Formula & Space group & System & Theory & Enthalpy of formation [eV/atom] \\
\hline
monoclinic K$_{4}$Cu$_{2}$Sb$_{3}$Te$_{8}$ & No. 12 & spin-unpolarized & r²SCAN & -0.56 \\
monoclinic NaYFe$_{2}$O$_{6}$ & No. 4 & - & r2SCAN+U & -2.11 \\
monoclinic MnPa$_{2}$O$_{6}$ & No. 15 & - & PBE+U & -3.56 \\
cubic NiBe$_{3}$ & No. 225 & - & r²SCAN & -0.26 \\